## Ba2PtNiO6 in Fm-3m
PBEsol+SOC results
magnetic moment: 0.4 μB/atom

## C$_{12}$H$_{11}$Cl$_{3}$CoN$_{6}$ in P$\bar{1}$
SCAN0 results
magnetic moment: 0.1 μB/atom